First-principles data

Within PET-OMAD-S (machine-learned potential), In3GaScAlP6 in C2 is found to have a transverse speed of sound in a polycrystal of 2.527 km/s and an elastic Debye temperature of 294.4 K.
Au4Cd3MgBa3 in Cm was studied in SevenNet-0 (machine-learned potential), where its transverse speed of sound in a polycrystal equals 1.151 km/s and its elastic Debye temperature equals 126.7 K.
Hf2Zr2Pt3Au in I4mm was studied in r2SCAN, where its transverse speed of sound in a polycrystal equals 1.978 km/s and its elastic Debye temperature equals 246.9 K.
Ga2AgCuV4 in Pm was studied in r2SCAN, where its transverse speed of sound in a polycrystal equals 2.763 km/s and its elastic Debye temperature equals 383.1 K.
Fe4Co5 in I4/mmm was studied in PBEsol, where its transverse speed of sound in a polycrystal equals 3.433 km/s and its elastic Debye temperature equals 514.6 K.
Within PET-OMat-S (machine-learned potential), Ag6Nb2Ta in R-3m is found to have a transverse speed of sound in a polycrystal of 2.157 km/s and an elastic Debye temperature of 277.4 K.
Within PET-OMat-S (machine-learned potential), Ag7ZnPt in Imm2 is found to have a transverse speed of sound in a polycrystal of 1.565 km/s and an elastic Debye temperature of 203.8 K.
Within PET-OMat-S (machine-learned potential), Ga2Al2TeSe5 in P1 is found to have a transverse speed of sound in a polycrystal of 2.101 km/s and an elastic Debye temperature of 230.3 K.
GaAlP2Te4Se4 in P1 was studied in MACE-MPA-0 (machine-learned potential), where its transverse speed of sound in a polycrystal equals 1.454 km/s and its elastic Debye temperature equals 152.9 K.
PbCo2La2Ge3Si2 in C2 was studied in MACE-MPA-0 (machine-learned potential), where its transverse speed of sound in a polycrystal equals 2.378 km/s and its elastic Debye temperature equals 293.7 K.
Within PET-OMat-S (machine-learned potential), Ga3AlPd10Mg2 in Amm2 is found to have a transverse speed of sound in a polycrystal of 2.265 km/s and an elastic Debye temperature of 305.3 K.
Within PET-OMat-S (machine-learned potential), In3AlPt4Ta4 in P-43m is found to have a transverse speed of sound in a polycrystal of 2.202 km/s and an elastic Debye temperature of 270.8 K.
Cd5STeSe3 in Pm was studied in Stillinger-Weber (force field), where its transverse speed of sound in a polycrystal equals 2.285 km/s and its elastic Debye temperature equals 248.3 K.
Within Stillinger-Weber (force field), Hg6CdZnTe8 in Pm is found to have a transverse speed of sound in a polycrystal of 1.446 km/s and an elastic Debye temperature of 150.6 K.
Ni3CoV2 in C2 was studied in MACE-MPA-0 (machine-learned potential), where its transverse speed of sound in a polycrystal equals 3.137 km/s and its elastic Debye temperature equals 464.1 K.
TaSr2BaN3 in Amm2 was studied in PET-MAD-S 1.6+D3(BJ) (machine-learned potential), where its transverse speed of sound in a polycrystal equals 2.342 km/s and its elastic Debye temperature equals 283.8 K.